We ran r2SCAN on BaFeNiAs2 in I-4m2 and found that its single-crystal elastic constant C11 is 131 GPa, its single-crystal elastic constant C12 is 21.7 GPa, its single-crystal elastic constant C13 is 53.3 GPa, its single-crystal elastic constant C33 is 84.1 GPa, its single-crystal elastic constant C44 is 39.1 GPa and its single-crystal elastic constant C66 is 30.5 GPa.

When HfRu3Ga2 in P-3m1, #164 is calculated with r2SCAN, the mean atoms-in-molecules (AIM) charge on Hf is 1.65 e, the mean atoms-in-molecules (AIM) charge on Ru is -0.78 e and the mean atoms-in-molecules (AIM) charge on Ga is 0.34 e.

When Ti2Si in Pnma, #62 is calculated with r2SCAN, the logarithmic derivative of the magnetic moment with respect to volume is 5.21 and the bulk modulus is 140 GPa.

We ran r2SCAN on Mg4Pd3In8 in P-4m2, #115 and found that its imaginary part of the dielectric constant due to interband transitions at 3 eV is 5.8 and its imaginary part of the dielectric constant due to interband transitions at 5 eV is 2.8.

When antiperovskite Mn3IrN is calculated with r2SCAN, the net spin moment is 0.0 μB per atom.

When YPdGe3 in Cmmm, #65 is calculated with r2SCAN, the orbital-resolved DOS at EF for Y 4d (eV⁻¹ per Y atom) is 0.43, the orbital-resolved DOS at EF for Pd 4d (eV⁻¹ per Pd atom) is 0.12, the orbital-resolved DOS at EF for Ge 4s (eV⁻¹ per Ge atom) is 0.032 and the orbital-resolved DOS at EF for Ge 4p (eV⁻¹ per Ge atom) is 0.17.

When Tl2AuInBr6 in P1 is calculated with r2SCAN+rVV10, the volume per atom is 31 A^3/atom.

When Ba2NpMoO6 in I4/m, #87 is calculated with r2SCAN+U, the mean atoms-in-molecules (AIM) charge on Ba is 1.58 e, the mean atoms-in-molecules (AIM) charge on Np is 2.60 e, the mean atoms-in-molecules (AIM) charge on Mo is 2.01 e and the mean atoms-in-molecules (AIM) charge on O is -1.30 e.